Simulation summary

According to TASK, interstitial H near SiO2 on Si-strained Si0.5Ge0.5(001) (1.1 Å into the amorphous SiO2 from interface 2, bonded to 2 Si at charge +1, bonded to 1 Si at charge -1) (remark: one site in one model; one charge is only metastable; its rebonding leaves an atom further out short of a bond; its depth differs with its charge; the same calculation in HSE06 missed its lab check) has a +1/0 trap level above the Si0.5Ge0.5 valence band edge of -0.06 eV.